Simulation summary

According to DFT (r2SCAN), an O atom (bonded to 2 In and 2 Zn; 3.60 Å from the defect) at an O vacancy holding two H (charge 0; as two H on metals; the missing O was bonded to 2 Ga and 1 Zn; nearest metals Zn at 1.7 Å, Ga at 2.0 Å, Ga at 2.7 Å, Zn at 2.8 Å and Zn at 3.5 Å) in amorphous InGaZnO4 of low density (5.24 g/cm³) (remark: such values missed their lab check; a learned potential made the glass; includes a lasting rearrangement of the glass; the sign means little, as η is near 1) has a NQCC C_Q for ¹⁷O of -2.33 MHz and a quadrupolar asymmetry parameter η_Q of 0.96.